Simulation summary

We ran hybrid DFT (HSE06) on tetragonal Ir1 Pt1 in P4/nmm and found that its density of states within about 0.2 eV of the Fermi level is 0.747 states/eV per atom and its mean Fermi velocity is 6.247 10⁵ m/s.

We ran hybrid DFT (HSE06) on the (11-20) surface of Zr3C in R-3m (6.5 Å film) and found that its density of states within about 0.2 eV of the Fermi level is 0.787 states/eV per atom.